Simulation summary

## SrBi2O6 (P-31m), Hf dopant on a Bi site, substituted fraction x = 1/6
AM05 results
substitution energy E_sub: -5.71 eV

## Ga2Ti2O7 (P21/c), Zn dopant on a Ga site, substituted fraction x = 1/8
r2SCAN results
substitution energy E_sub: 3.05 eV

## La2Rh2In (P4/mbm), Ce substituting for La, 1 in 12
SOGGA results
remark: doubtful: it includes the strain energy of another functional's geometry
substitution energy E_sub: -0.14 eV

## HfZrMoN3 (P-6m2), Ta substituting for Zr (site 1 of 2), 1 in 8
LDA results
remark: doubtful: it includes the strain energy of another functional's geometry
substitution energy E_sub: 0.98 eV

## Sr3PtPd8 (C2/m), Ag dopant on a Pd site (7-fold site), substituted fraction x = 1/24
HSE06 results
substitution energy E_sub: 0.23 eV

## TiNi2Sn (Fm-3m), Sb dopant on a Sn site, substituted fraction x = 1/8
MACE-MPA-0 (machine-learned potential) results
substitution energy E_sub: 0.32 eV

## Y4OsBr4 (C2/c), Co dopant on an Os site, substituted fraction x = 1/4
PBEsol results
substitution energy E_sub: 1.16 eV

## Cs2As3 (Fmmm), Pb dopant on an As site (site 2 of 2), substituted fraction x = 1/18
r2SCAN+rVV10 results
remark: doubtful: it includes the strain energy of another functional's geometry
substitution energy E_sub: 0.84 eV